First-principles data

GGA-PBEsol run on InAl4N5 [I-4], (100) surface, 14.2 Å film finished: electron affinity χ = 5.02 eV
r²SCAN run on tetragonal InAlS₂(100) slab [I4/mcm], 11.7-Å-thick slab finished: mean nearest-neighbour distance = 2.388 angstrom, extent of the slab's atomic coordinates along the surface normal = 10.11 angstrom, minimum distance between any two atoms = 2.256 angstrom
r²SCAN+SOC run on orthorhombic BaGa₂Si₂ [Cmcm] finished: formation enthalpy = -0.38 eV atom⁻¹
MACE-MPA-0 (machine-learned potential) run on Pd7PtGe4Si4 [Cm], far pair finished: pair interaction energy (negative = attractive) = -0.172 eV